First-principles data

Within PBEsol, Mg substituting for Li in LiVO2 (P4/mmm) (1 in 8) is found to have a density of electronic states g(E) within roughly 0.4 eV on either side of the Fermi level of 0.521 states/eV per atom, a total spin moment per cell of 0.000 μB and a largest atomic spin magnetic moment of 1.132 μB.